crystal	system	functional	remark	result
the gas-phase protolysis TaBr3F2 + HF → TaBr2F3 + HBr	-	ωB97M-V//ωB97X-D3(BJ)	this method missed its lab check on activation energies	singlet TS enthalpy relative to isolated reactants (T = 298 K) -9.7 kJ/mol
gas-phase oxygen transfer Rh(hfac)(CO)2 + N2O → RhO(hfac)(CO)2 + N2	hfac: hexafluoroacetylacetonate	PW6B95-D3(BJ)//ωB97X-D3(BJ)	the same calculation in ωB97M-V missed its lab check on activation energies; a far lower saddle may exist	transition-state enthalpy relative to the separated reactants at 298 K for the triplet pathway 231.7 kJ/mol
the gas-phase ligand exchange Sn(CH3)4 + SiCl(CH3)3 → Sn(CH3)3Cl + Si(CH3)4	-	ωB97M-V//ωB97X-D3(BJ)	not checked against measurements	singlet TS enthalpy relative to isolated reactants (T = 298 K) 196.6 kJ/mol
the gas-phase ligand exchange RhCl3 + SiH2I2 → RhCl2I + SiH2ClI	-	PW6B95-D3(BJ)//ωB97X-D3(BJ)	not checked against measurements; a ground state's spin is unsure; a lower saddle may exist	transition-state enthalpy relative to the separated reactants at 298 K for the triplet pathway -48.9 kJ/mol
insertion channel of the gas-phase SiCl₂ + Ti(CH₃)Cl₃ reaction leading to Ti(SiCl₂CH₃)Cl₃	-	PW6B95-D3(BJ)//ωB97X-D3(BJ)	the same calculation in ωB97M-V missed its lab check on activation energies	singlet TS enthalpy relative to isolated reactants (T = 298 K) -4.1 kJ/mol
the gas-phase protolysis SnClI3 + HI → SnI4 + HCl	-	r2SCAN-D4//ωB97X-D3(BJ)	the same calculation in ωB97M-V missed its lab check on activation energies	singlet TS enthalpy relative to isolated reactants (T = 298 K) 60.6 kJ/mol
the gas-phase oxidative addition IrCl3 + SiH2Cl2 → Ir(SiH2Cl)Cl4	-	ωB97M-V//ωB97X-D3(BJ)	this method missed its lab check on activation energies; strong spin-orbit coupling is left out	transition-state enthalpy relative to the separated reactants at 298 K for the triplet pathway -3.3 kJ/mol
the gas-phase protolysis GeCl3NH2 + NH3 → GeCl2(NH2)2 + HCl	-	PBE0-D3(BJ)//ωB97X-D3(BJ)	the same calculation in ωB97M-V missed its lab check on activation energies; the saddle lies below the separated products	singlet TS enthalpy relative to isolated reactants (T = 298 K) 23.1 kJ/mol
gas-phase abstraction from AlH(CH₃)₂ by CF₃ to form Al(CH₃)₂ and CHF₃	-	ωB97M-V//ωB97X-D3(BJ)	this method missed its lab check on activation energies	enthalpic barrier at 298 K from infinitely separated reactants along the doublet reaction path 2.0 kJ/mol
the gas-phase abstraction SnCl4 + GeH3 → SnCl3 + GeH3Cl	-	CCSD(T)//ωB97X-D3(BJ)	the same calculation in ωB97M-V missed its lab check on activation energies; its basis overbinds saddles with such heavy atoms, so the barrier is probably too low	enthalpic barrier at 298 K from infinitely separated reactants along the doublet reaction path 16.7 kJ/mol
the gas-phase ligand exchange ReF6 + SiH2I2 → ReF5I + SiH2FI	-	r2SCAN-D4//ωB97X-D3(BJ)	not checked against measurements; strong spin-orbit coupling is left out	enthalpic barrier at 298 K from infinitely separated reactants along the doublet reaction path 94.6 kJ/mol
SiHCl₂CH₃ + HCl → SiHCl₃ + CH₄ (gas-phase protonolysis)	-	CCSD(T)//ωB97X-D3(BJ)	the same calculation in ωB97M-V missed its lab check on activation energies	singlet TS enthalpy relative to isolated reactants (T = 298 K) 194.2 kJ/mol